{"compound": "C", "space_group": "Fd-3m", "system": "W on C's site, charge 0, spin 1, about Td symmetry, nucleus: W with 12 C at 1.86 to 2.59 Å, part of the defect and with the most spin", "method": "PBEsol on HSE06 geometries", "Voronoi spin population of the atom [electrons]": 1.243}
{"compound": "B-doped anatase TiO2 (3 B substituting for Ti and 1 interstitial B per 16 formula units)", "system": "minimum-energy configuration among those examined, symmetry P1, at zero applied stress", "method": "r²SCAN+rVV10", "remark": "not checked against measurements", "length of the shortest cell axis [Å]": 3.801, "intermediate unit-cell length [Å]": 3.817, "longest lattice parameter [Å]": 9.288, "V_cell/Z [Å³]": 33.66, "maximum displacement from an ideal lattice site [Å]": 1.11}
{"compound": "SiH4 adsorbed on Si-terminated NiSi2(111) precovered with 15.6 Si per nm²", "system": "1.15 nm² cell", "method": "RPBE//rev-vdW-DF2", "remark": "the same calculation in rev-vdW-DF2 missed its lab check on clean surfaces", "E_ads (negative if bound) [eV]": 0.11, "ΔΔE_ads vs. clean surface (positive = weaker binding) [eV]": 0.02}
{"compound": "otherwise H-covered Si(001)-2×1", "system": "band of the rock of SiH3 bonded to Si (mixed with the motion of the slab's own bonds; Si-Cl stretch of Cl bonded to Si; 2 modes per cell) at the reacting site after the step SiH3Cl(g) → SiH3* + Cl* (at the two atoms of one dimer (bare Si and bare Si)), 2.4 nm² cell", "method": "PBEsol", "remark": "not checked against measurements; the product may have lower forms", "infrared intensity per cell for polarization perpendicular to the surface [km/mol]": 14}
{"compound": "one iridium atom incorporated on the silicon sublattice of TiSi at 3.4 Å below the Si/Ti-terminated (210) face", "system": "a > c > b", "method": "RPBE on rescaled rev-vdW-DF2 geometries", "remark": "the same calculation in rev-vdW-DF2 missed its lab check on pure metals", "Ir_Si defect formation energy with chemical potentials from solid Ir and solid Si [eV]": 0.48, "ΔE_seg (this site minus the equivalent site at 5.0 Å depth) [eV]": -0.15}
{"compound": "wurtzite Al0.67Sc0.33N(0001) thin-film capacitor with its top and bottom Pt(111) electrodes shorted together", "system": "8 cation planes thick, ordered alloy with zigzag chains of the rarer cation, fcc Pt strained to fit the film, abrupt single-domain model, polarized from bottom to top, with one N vacancy in the layer of cation plane 7 from the bottom, one per 55 Å², neutral cell, planes counted from the interface that the polarization points away from", "method": "r²SCAN+rVV10", "remark": "not checked against measurements", "defect-induced band-edge shift in cation plane 1 (referenced to EF) [eV]": -0.09, "defect-induced band-edge shift in cation plane 2 (referenced to EF) [eV]": -0.18, "defect-induced band-edge shift in cation plane 3 (referenced to EF) [eV]": -0.30, "defect-induced band-edge shift in cation plane 4 (referenced to EF) [eV]": -0.44, "defect-induced band-edge shift in cation plane 5 (referenced to EF) [eV]": -0.55, "defect-induced band-edge shift in cation plane 6 (referenced to EF) [eV]": -0.59}
{"compound": "monoclinic zirconium dioxide", "space_group": "P21/c, monoclinic", "system": "oxygen vacancy defect complexed with a gallium substitutional on zirconium, charge +2, spin 1/2, on the O site with 3 Zr at a mean 2.09 Å, about C1 symmetry, nucleus: Zr with 6 O at 2.02 to 2.20 Å, 2.18 Å from the atom with the most spin", "method": "PBEsol on HSE06 geometries", "remark": "the isotropic part lacks core polarization", "⁹¹Zr anisotropic hyperfine coupling constant b (A∥ = a + 2b) [MHz]": 0.41}
{"compound": "O vacancy near the o-Hf0.5Zr0.5O2(100)/a-Al2O3 interface", "system": "within a-Al2O3, 3.9 Å beyond interface 2, first shell of 3 Al", "method": "r2SCAN", "remark": "one site in one model; a metastable level in HSE06; not converged with the cell's size; the same calculation in HSE06 missed its lab check", "(+1/0) charge transition level above the VBM of orthorhombic Hf0.5Zr0.5O2 [eV]": 2.74}
{"compound": "In_5/β-Mo2N(001) (bare surface)", "system": "no reaction with the surface", "method": "PBEsol", "remark": "the same calculation in r2SCAN+rVV10 missed its lab check", "heaped or upright minus flat-lying energy difference [eV]": 0.58}
{"compound": "(0001) face of beta-Si3N4 carrying 6.0 NH2 sites and 6.0 NH sites per nm²", "system": "band of the less bonded N-H stretch of hydrogen-bonded NH2 bonded to Mo and Si (one mode per cell) at the reacting site after the step Mo(CO)6 → Mo(CO)5* + CO, 1.5 nm² surface cell", "method": "rev-vdW-DF2", "remark": "not checked against measurements; the product may have lower forms", "infrared intensity per cell for polarization perpendicular to the surface [km/mol]": 0.1}
{"compound": "interstitial O near the interface of amorphous Al2O3 on amorphous SiO2", "system": "0.3 Å into the amorphous SiO2 from interface 2, bonded to 1 Al + 1 O + 1 Si at charge 0, bonded to 3 Al at charge -2, Fermi level at the VBM of amorphous Al2O3, against O2 molecules", "method": "r2SCAN", "remark": "one site in one model; not checked against measurements", "defect formation energy in charge state 0 [eV]": 1.21}
{"compound": "borosilicate glass with a 4:15 molar ratio of boron to silicon (model composition Si30B8O72)", "system": "reaction Si-O + HCl → Si-Cl + H-O of one molecule with one Si-O bond, for one 1.62 Å Si–O bond chosen for its low-energy transition state, attacked Si coordinated by 4 O, leaving O by 2 Si, Si–O–Si angle 127°", "method": "r²SCAN+rVV10", "remark": "the glass is a bond-switching model", "zero-point vibrational energy correction for the pre-reactive complex with respect to the separated molecule and glass [eV]": 0.04, "change in zero-point energy on reaction (from the free molecule and the empty glass) [eV]": 0.14}
{"compound": "an As vacancy near the interface of pseudomorphic Al0.25Ga0.75As on GaAs(001)", "system": "9.2 Å into the GaAs from interface 1, at a site bonded to 4 Ga", "method": "HSE06", "remark": "one site in one model; the defect moves or rebonds away from this site; not converged with the cell's size; this method missed its lab check", "effective electron correlation energy, U_eff, of the defect in charge state -1 [eV]": 0.59, "effective electron correlation energy, U_eff, of the defect in charge state -2 [eV]": -0.46}
{"compound": "the reaction TiBr4* → TiBr3* + Br* on Si-terminated C54-TiSi2(111) precovered with 17.6 H per nm²", "system": "1.36 nm² cell", "method": "optB88-vdW//rev-vdW-DF2", "remark": "the same calculation in rev-vdW-DF2 missed its lab check on clean surfaces' barriers; the surface itself rearranges; an adsorbed state may be short-lived; the layer has a lower arrangement that the search missed; the search may have missed a lower arrangement of the layer; may include a further rebuilding of the surface", "forward barrier Ea,fwd, referenced to the adsorbed reactant [eV]": 0.86}
{"compound": "protolytic elimination of HCl from WCl6 + H2O2 to form W(OOH)Cl5 in the gas phase", "method": "CCSD(T)//ωB97X-D3(BJ)", "remark": "the same calculation in ωB97M-V missed its lab check on transition metals' reaction enthalpies", "ΔHr(T = 298 K) [kJ/mol]": -33.0}
{"compound": "c-boron nitride", "system": "vanadium substitutional on boron, charge +1, spin 1/2, about D2d symmetry, nucleus: B with 4 N at 1.56 to 1.57 Å, 3.62 Å from the atom with the most spin, mean of 2 alike", "method": "DD-PBE0 on HSE06 geometries", "¹¹B Fermi contact term A_iso [MHz]": 0.03, "dipolar hyperfine coupling T of ¹¹B (A∥ = a_iso + 2T) [MHz]": 0.54, "CQ(¹¹B) [MHz]": -0.13, "Voronoi spin population of the atom [electrons]": 0.000}
{"compound": "MoSi2", "space_group": "I4/mmm", "system": "interstitial B, under 1 bar each of B2H6 and H2, if no compound forms", "method": "RPBE on rescaled r²SCAN geometries", "remark": "not checked against measurements", "common logarithm of the equilibrium B-to-host atom ratio in solid solution at 100 °C": -22.1, "common logarithm of the equilibrium B-to-host atom ratio in solid solution at 400 °C": -10.1, "common logarithm of the equilibrium B-to-host atom ratio in solid solution at 800 °C": -4.4}
{"compound": "protolytic elimination of HCl from W(OH)3Cl2 + H2O to form W(OH)4Cl in the gas phase", "method": "ωB97M-V//ωB97X-D3(BJ)", "remark": "this method missed its lab check on transition metals' reaction enthalpies; strong spin-orbit coupling is left out", "ΔHr(T = 298 K) [kJ/mol]": 9.9, "molar Gibbs energy change on reaction at 100 °C and a pressure of 1 bar [kJ/mol]": 13.2, "molar Gibbs energy change on reaction at 200 °C and a pressure of 1 bar [kJ/mol]": 13.7, "molar Gibbs energy change on reaction at 300 °C and a pressure of 1 bar [kJ/mol]": 14.2, "molar Gibbs energy change on reaction at 400 °C and a pressure of 1 bar [kJ/mol]": 14.5}
{"compound": "thermal ALD of nickel on Ni(111) from (η3-allyl)(η5-cyclopentadienyl)nickel, then H2", "system": "doses: 10 Pa for 2 s then 100 Pa for 10 s, with 5 s purges", "method": "a mean-field microkinetic model on rev-vdW-DF2 (worse than guessing on published processes)", "remark": "this model missed its lab check; the model has no sink for the precursor's carbon, so any that stays limits growth; the precursor may go on decomposing, so the real window may end far lower; the film may be impure", "low-temperature edge of the ALD window for temperatures scanned from 50 to 400 °C [°C]": 275}
{"compound": "La2Si2O7 glass", "system": "reaction Si-O + NH3 → Si-NH2 + H-O of one molecule with one Si-O bond, one site chosen for a low-lying TS, bond length 1.62 Å, attacked Si neighbors: 4 O, leaving O neighbors: 1 Si + 2 La, angles to the bond: 85°, 125°", "method": "r²SCAN+rVV10", "remark": "a learned potential made the glass; other bonds change too; the highest of 3 saddles; a higher saddle may lie on the way", "zero-point correction to ETS, with the free gas and the empty glass as reference [eV]": 0.05}
{"compound": "(0001) Al0.25Ga0.75N capped with Al2O3", "system": "O atom (bonded to 3 Al at 1.74 to 1.84 Å; 3.3 Å from the defect's centre; 1.4 Å into the amorphous Al2O3 from the interface at the N face (000-1) of Al0.25Ga0.75N) at an N dangling bond (backed by two Ga and one Al) with O in place of the N (charge 0; 1.2 Å into the Al0.25Ga0.75N from the interface at the N face (000-1) of Al0.25Ga0.75N) in a stack", "method": "HSE06 ΔSCF", "remark": "atoms' shifts narrowly missed their lab check; one small model of the interface; the glass has partly ordered", "change in the same atom's O 1s binding energy on introducing the defect [eV]": -0.06}
{"compound": "monoclinic hafnia", "space_group": "P21/c, monoclinic", "system": "nitrogen at an interstitial site complexed with a tin substitutional on hafnium, energetically preferred configuration in each charge state", "method": "DD-r²SCAN", "remark": "the supercell may bias an open shell's anisotropy; not checked against measurements", "rate of change of formation energy with (001) in-plane biaxial tensile strain at charge 0 [meV/%]": -143, "strain derivative of the defect formation energy under uniaxial tension along [100], charge state 0 [meV/%]": 44}
{"compound": "ruthenium monosilicide", "space_group": "Pm-3m, cubic", "system": "constant hydrostatic P = 8 GPa, tension ∥ [111], other σij relaxed, σ and ε referenced to the state under P alone", "method": "r2SCAN", "relative change in volume ΔV/V0 under 1% tensile strain [%]": 0.3, "relative change in volume ΔV/V0 under 2.5% tensile strain [%]": 0.8, "relative change in volume ΔV/V0 under 5% tensile strain [%]": 1.7, "relative change in volume ΔV/V0 under 7.5% tensile strain [%]": 2.8}
{"compound": "a Ga dangling bond (backed by three N) with added Br near the interface of SiO2 on the polar faces of GaN", "system": "0.7 Å into the GaN from interface 1, the Ga face, (0001), of GaN against SiO2", "method": "TASK", "remark": "one site in one model; one charge is only metastable; a lower structure may be missing; the passivant also bonds to other atoms; the passivant doesn't stay bonded at the defect; the defect moves or rebonds away from this site; a nearby site is lower; a lower state of another sort isn't counted; the same calculation in HSE06 missed its lab check", "(+1/0) charge transition level above the VBM of GaN [eV]": -0.31}
{"compound": "interstitial H in amorphous In-Ga-Zn-O with an In:Ga:Zn atomic ratio of 2:2:1", "system": "structure 7, 168 atoms per cell", "method": "r²SCAN + transition-state theory", "remark": "a learned potential made the glass; the activation energy is too high, to judge by measurements", "diffusion activation energy of the defect (charge state +1, 100–400 °C) [eV]": 1.03, "common logarithm of the pre-exponential diffusion constant D₀ in cm² s⁻¹, charge state +1, 100 to 400 °C": -1.6}
{"compound": "α-quartz SiO2", "space_group": "P3221", "system": "F on O's site next to S on O's site, charge 0, spin 1/2, about C1 symmetry", "method": "DD-PBE0 on HSE06 geometries", "remark": "this charge is never the stable one", "net unpaired spin on all fluorine atoms combined [electrons]": 0.00, "net unpaired spin on all oxygen atoms combined [electrons]": 0.26, "net unpaired spin on all sulfur atoms combined [electrons]": 0.13, "net unpaired spin on all silicon atoms combined [electrons]": 0.61}
{"compound": "corundum-type gallium(III) oxide", "system": "molybdenum substitutional on gallium, defect charge of +3", "method": "HSE06 (partly with r²SCAN force constants) + T-matrix", "remark": "not checked against measurements; the defect's scattering is probably a little low; a charged defect's resonance can depend on the cell's size; the change in the bonds probably reaches beyond the atoms calculated", "f_res,min from the phonon scattering phase shifts, sharp or broad resonance [THz]": 3.1}
{"compound": "glassy HfOF2", "system": "reaction Hf(NMe2)* + F* + HNMe2(g) → Hf(NMe2)2* + HF(g) at a top Hf atom (originally bonded to 6 F), 1.39 nm² supercell", "method": "r²SCAN+rVV10", "remark": "not checked against measurements; one site of one small amorphous model", "energy change on ligand uptake [eV]": 0.60}
{"compound": "amorphous SiO_x network with stoichiometry x = 1.75 (represented by Si40O70)", "system": "reaction Si-Si + H2 → Si-H + H-Si of one molecule with one Si-Si bond, for a typical Si–Si bond of 2.35 Å, with 3 O and 1 Si neighbors on the attacked atom and 3 O and 1 Si on the leaving atom, whose other bonds make angles of 105°, 112° and 116° with this bond", "method": "r²SCAN on r²SCAN+rVV10 geometries", "remark": "the same calculation in r2SCAN+rVV10 missed its lab check on reaction energies; the glass is a bond-switching model", "energy of reaction from the separated gas molecule and glass, negative when energetically favored [eV]": 0.19}
{"compound": "InAlP2", "space_group": "P-4m2", "system": "interstitial Zn", "method": "r2SCAN", "net atomic charge of Zn from Bader analysis, defect charge state +2 [e]": 0.69, "net atomic charge of Zn from Bader analysis, defect charge state +1 [e]": 0.49, "net atomic charge of Zn from Bader analysis, defect charge state 0 [e]": -0.05}
{"compound": "B1 lead(II) sulfide", "system": "chromium substitutional on lead, each chemical potential set to the energy per atom of the pure element", "method": "r²SCAN+rVV10 with HSE06 band edges", "remark": "not checked against measurements", "formation energy with the Fermi level at midgap [eV]": 0.19, "most stable charge state with the Fermi level at midgap [e]": 1}
{"compound": "4H-silicon carbide", "system": "hydrogen at an interstitial site complexed with a vanadium substitutional on silicon, Si(k) site, total magnetization 0 μ_B (q = +2) and 1 μ_B (q = +1)", "method": "r2SCAN", "remark": "such energies were too low in their lab check", "vertical optical emission energy, conduction band to defect, charge +2 before capture [eV]": 1.65, "vertical excitation energy from the defect level to the CBM, initial charge state +1 [eV]": 2.53, "vertical emission energy for radiative hole capture at charge state +1 [eV]": 0.08, "vertical excitation energy from the VBM to the defect level, initial charge state +2 [eV]": 0.96}